Computed values

Within PBEsol, the band of the Si-Si stretch of SiH2 bonded to two Si (mixed with the Si-Si stretch of SiH3 bonded to Si; motion of the slab's own bonds; one mode per cell) at the reacting site after the step Si2H6(g) → Si2H5* + H* (at the two atoms of one dimer (bare Si and bare Si)) on otherwise H-covered Si(001)-2×1 (2.4 nm² cell) (remark: the product may have lower forms) is found to have a harmonic wavenumber of 460 cm-1.